1. orthorhombic GaInSTe (Pmn2₁): DFT-PBEsol effective mass of electrons 0.24 m_0